First-principles data

formula; space group; method; result
monoclinic K3HoTm2S6; C2/m; r²SCAN+rVV10; "average Bader charge of K 0.80 e; average Bader charge of Ho 1.97 e; average Bader charge of Tm 1.99 e; average Bader charge of S -1.39 e"
tetragonal Sr2AgZn7; P-4m2; DFT-r2SCAN; "average Bader charge of Sr 1.39 e; average Bader charge of Ag -0.55 e; average Bader charge of Zn -0.32 e"
orthorhombic BaAg6Au6; Immm; DFT-r2SCAN; "average Bader charge of Ba 1.39 e; average Bader charge of Ag 0.10 e; average Bader charge of Au -0.33 e"
monoclinic TlLaP2S6; P21/c; r²SCAN+rVV10; "average Bader charge of Tl 0.68 e; average Bader charge of La 1.97 e; average Bader charge of P 1.38 e; average Bader charge of S -0.90 e"
orthorhombic MgPd6Au5; Immm; DFT-r2SCAN; "average Bader charge of Mg 1.63 e; average Bader charge of Pd -0.10 e; average Bader charge of Au -0.20 e"
hexagonal RbPbIO6; P6322; DFT-r2SCAN; "average Bader charge of Rb 0.92 e; average Bader charge of Pb 2.17 e; average Bader charge of I 3.56 e; average Bader charge of O -1.11 e"
Y2ScMg; P4/mmm; DFT-r2SCAN; "average Bader charge of Y 0.77 e; average Bader charge of Sc -0.71 e; average Bader charge of Mg -0.83 e"
monoclinic Cu5Te2S2; C2/m; DFT-r2SCAN; "average Bader charge of Cu 0.39 e; average Bader charge of Te -0.14 e; average Bader charge of S -0.84 e"
NaTl2Br3; Immm; r²SCAN+rVV10; "average Bader charge of Na 0.88 e; average Bader charge of Tl 0.66 e; average Bader charge of Br -0.73 e"
orthorhombic GaPu3S6; Cmc21; DFT-r2SCAN; "average Bader charge of Ga 1.31 e; average Bader charge of Pu 1.86 e; average Bader charge of S -1.15 e"
tetragonal Fe2CoRh; P4/mmm; DFT-r2SCAN; "average Bader charge of Fe 0.46 e; average Bader charge of Co -0.22 e; average Bader charge of Rh -0.70 e"
monoclinic BiVO3; P21/c; r²SCAN+U; "average Bader charge of Bi 1.95 e; average Bader charge of V 1.94 e; average Bader charge of O -1.30 e"
Ti3Rh4Au; R-3m; DFT-r2SCAN; "average Bader charge of Ti 1.53 e; average Bader charge of Rh -0.97 e; average Bader charge of Au -0.73 e"
monoclinic V6NS2; C2/m; DFT-r2SCAN; "average Bader charge of V 0.80 e; average Bader charge of N -1.71 e; average Bader charge of S -1.55 e"
ilmenite sodium antimonate; R-3; DFT-r2SCAN; "average Bader charge of Na 0.89 e; average Bader charge of Sb 3.02 e; average Bader charge of O -1.30 e"
monoclinic La2WO6; P21/c; DFT-r2SCAN; "average Bader charge of La 2.22 e; average Bader charge of W 3.09 e; average Bader charge of O -1.25 e"
Sc5TiGa6; C2/m; DFT-r2SCAN; "average Bader charge of Sc 1.32 e; average Bader charge of Ti 0.96 e; average Bader charge of Ga -1.26 e"
orthorhombic SrPtZn2Ge; Imm2; DFT-r2SCAN; "average Bader charge of Sr 1.41 e; average Bader charge of Pt -1.12 e; average Bader charge of Zn 0.03 e; average Bader charge of Ge -0.36 e"
Mg3Au4Zn7; C2/m; DFT-r2SCAN; "average Bader charge of Mg 1.60 e; average Bader charge of Au -1.38 e; average Bader charge of Zn 0.10 e"
NASICON-type silver zirconium phosphate; -; DFT-r2SCAN; "average Bader charge of Ag 0.77 e; average Bader charge of Zr 2.82 e; average Bader charge of P 3.92 e; average Bader charge of O -1.51 e"
Sr3Ta4O12; Im-3; DFT-r2SCAN; "average Bader charge of Sr 1.63 e; average Bader charge of Ta 2.83 e; average Bader charge of O -1.35 e"
tetragonal CsInO2; I-42d; DFT-r2SCAN; "average Bader charge of Cs 0.83 e; average Bader charge of In 1.82 e; average Bader charge of O -1.33 e"
Nb3Co5B2; P4/mbm; DFT-r2SCAN; "average Bader charge of Nb 1.14 e; average Bader charge of Co -0.44 e; average Bader charge of B -0.61 e"
cubic ZnInBi; F-43m; r²SCAN+rVV10; "average Bader charge of Zn 0.02 e; average Bader charge of In 0.20 e; average Bader charge of Bi -0.23 e"
trigonal PbInNpBr6; P-31c; r²SCAN+U; "average Bader charge of Pb 1.22 e; average Bader charge of In 0.79 e; average Bader charge of Np 2.00 e; average Bader charge of Br -0.67 e"
monoclinic Sr3Al2As4; C2/c; r²SCAN+rVV10; "average Bader charge of Sr 1.44 e; average Bader charge of Al 2.00 e; average Bader charge of As -2.08 e"
tetragonal BaCaLa2Ir; P4/mmm; DFT-r2SCAN; "average Bader charge of Ba 0.58 e; average Bader charge of Ca 1.20 e; average Bader charge of La 0.44 e; average Bader charge of Ir -2.67 e"
monoclinic Sr2PaScAs4; P2/m; r²SCAN+rVV10; "average Bader charge of Sr 1.41 e; average Bader charge of Pa 1.92 e; average Bader charge of Sc 1.71 e; average Bader charge of As -1.61 e"
monoclinic La3Pd4In7; C2/m; DFT-r2SCAN; "average Bader charge of La 1.49 e; average Bader charge of Pd -1.06 e; average Bader charge of In -0.03 e"
Cu2Si; I41/amd; DFT-r2SCAN; "average Bader charge of Cu 0.01 e; average Bader charge of Si -0.03 e"
Sc8NSe3S3; R-3m; DFT-r2SCAN; "average Bader charge of Sc 1.54 e; average Bader charge of N -2.13 e; average Bader charge of Se -1.57 e; average Bader charge of S -1.81 e"
monoclinic ordered Ba0.5Ca1.5Ag; C2/m; DFT-r2SCAN; "average Bader charge of Ba 1.05 e; average Bader charge of Ca 1.02 e; average Bader charge of Ag -2.05 e"